Computed values

| Compound | Space group | Case | Method | Theoretical minimum direct energy gap [eV] | Median of the optical transition energies [eV] |
|---|---|---|---|---|---|
| In4GaB2P7 | Imm2, no. 44 | +3% biaxial (010) strain at constant perpendicular cell length | HSE06 hybrid DFT | 1.139 | 4.784 |